DFT results

1. SrS, (001) film, about 15 Å thick, with Cd for the outermost Sr: HSEsol theoretical smallest direct gap 1.889 eV
2. Zr3RuRh2 (space group P-3m1), (10-10) surface, 15.9 Å film: LDA (remark: doubtful: it includes the strain energy of another functional's geometry) surface energy 2.02 J/m2